Calculated properties

Crystal	Symmetry	Case	Functional	Remark	Result
NbW3Mo8	Cmmm	-	r2SCAN+SOC	-	volume 15.9 Å3/atom
Cu3AgO4	Fmmm	-	r2SCAN	-	average DOS within approximately ±0.4 eV of the Fermi level 0.499 states/eV per atom; GH 19.30 GPa; modulus of elasticity (Hill average) 55.53 GPa; excess enthalpy over a mechanical mixture of P42/mmc AgO and P42/mmc CuO -12.35 meV per atom; Poisson's ratio from the Hill-averaged bulk and shear moduli 0.438; longitudinal sound speed in the polycrystalline material 5.223 km/s
Ta4IrCo	P4/mcc	-	N12	-	average DOS within approximately ±0.4 eV of the Fermi level 0.893 states/eV per atom
ZnHfN2	P3m1	(11-20) surface, 8.1 Å film	r2SCAN	-	E_vac − E_CBM 2.09 eV
ScAlTiO5	Cmc21	-	PBEsol	-	computed maximum bandgap in the neighbourhood of the Fermi energy 3.244 eV; computed energy of the lowest unoccupied state relative to the highest occupied state 3.244 eV
(010) Pb3SnSe4 surface	C2/m	d_slab = 6.4 Å	HISS+SOC	-	computed bandgap 0.00 eV
(001) Zr2IrP surface	P2_1/m	d_slab = 7.1 Å	HSE06	doubtful: it includes the strain energy of another functional's geometry	surface energy per unit area 1.85 J m-2
Ti2WCo3Al2Ge	Pm	-	r2SCAN	-	computed bandgap 0.00 eV
(010) Ga3Al3Sb2PAs3 surface	Cm	d_slab = 6.1 Å	r2SCAN	-	E_vac − E_CBM 4.83 eV
TaMo2	P4/mmm	-	LDA	-	average DOS within approximately ±0.2 eV of the Fermi level 0.481 states/eV per atom
ordered GaTe0.25S0.75	Cm	-	HSE06+D3(BJ)	-	computed maximum bandgap in the neighbourhood of the Fermi energy 1.914 eV; computed energy of the lowest unoccupied state relative to the highest occupied state 1.914 eV
ordered InTe0.5Se0.5	R-3m	neutral Se-on-Te antisite defect (Se_Te), calculated in a cell of 28 atoms	r2SCAN	-	average DOS within approximately ±0.4 eV of the Fermi level 0.462 states/eV per atom
GeP	-	As-on-P substitution (As_P) in a sheet, site fraction 1/18	LDA	-	ionization potential 5.88 eV
ZrFe4Al8	I4/mmm	neutral Zr-on-Fe antisite defect (Zr_Fe), pure-element reservoirs, 26-atom supercell	PET-OMat-S (machine-learned potential)	-	defect formation energy 2.33 eV
(100) CsRbPdSe2 surface	Imm2	d_slab = 3.8 Å	HSE06	doubtful: it includes the strain energy of another functional's geometry	surface energy per unit area 0.43 J m-2
Sc3Te4	Pbam	-	BLYP	-	average DOS within approximately ±0.4 eV of the Fermi level 0.448 states/eV per atom
(10-10) HfMoSi surface	P-62m	d_slab = 6.1 Å	HSEsol	-	computed bandgap 0.00 eV
Y2Ta2C3	C2/m	(001) surface, 5.4 Å film	SevenNet-0 (machine-learned potential)	-	surface energy per unit area 1.37 J m-2
(110) Au8Ag3In2 surface	Cmmm	d_slab = 21.0 Å	r2SCAN	-	computed bandgap 0.00 eV
RuTlTeO6	P312	neutral He interstitial, 27-atom cell, from the pure elements	PBEsol	-	defect formation energy 0.76 eV
Pt2Pd2Sn	C2/m	(100) surface, 9.4 Å film	rev-vdW-DF2	-	E_vac − EF 5.04 eV
cubic perovskite BaOsO3	-	Ru-on-Os substitution (Ru_Os), site fraction 1/7	r2SCAN	-	lattice parameter a 4.028 angstrom; average bond length at the dopant site (6 nearest neighbors) 2.052 angstrom; change in average atomic volume 0.080 %
VSb3Se8	R-3m	-	r2SCAN+D3(BJ)	-	E_form -0.38 eV atom⁻¹
Pd3Te	-	(110)-oriented film, around 14 Å in thickness	HSE06	-	average DOS within approximately ±0.2 eV of the Fermi level 0.273 states/eV per atom
Ba2Au3Zn4Sn	C222	neutral Sn-on-Au antisite defect (Sn_Au) (4-fold site), calculated in a cell of 30 atoms	r2SCAN+SOC	-	average DOS within approximately ±0.4 eV of the Fermi level 0.434 states/eV per atom
Hf4SSe6Te	P3m1	neutral Se vacancy (site 5 of 6), 36-atom cell, from the pure elements	HSE06+D3(BJ)	doubtful: it includes the strain energy of another functional's geometry	defect formation energy 4.55 eV
(100) BaAu2Sn2 surface	P4/nmm	d_slab = 4.8 Å	vdW-DF3-opt2	-	E_vac − EF 3.61 eV
(010) Hf2NbVN4 surface	Cm	d_slab = 4.7 Å	r2SCAN+rVV10	-	E_vac − EF 3.65 eV
(11-20) TiVC surface	R3m	d_slab = 4.5 Å	r2SCAN	-	average DOS within approximately ±0.2 eV of the Fermi level 0.837 states/eV per atom
(101) CaSc4Zn5 surface	P4/mmm	d_slab = 9.9 Å	HSE06	doubtful: it includes the strain energy of another functional's geometry	surface energy per unit area 1.40 J m-2
WSTe	Imm2	nanosheet, 2-layer stack	TASK	-	ionization potential 4.74 eV
(10-11) U2PN2 surface	P-3m1	d_slab = 8.7 Å	r2SCAN	doubtful: it includes the strain energy of another functional's geometry	surface energy per unit area 1.74 J m-2